Computed values

Formula & Space group & Method & Cell volume per atom [A^3/atom] \\
\hline
InPS2 & R-3m, rhombohedral & AM05 & 22.3 \\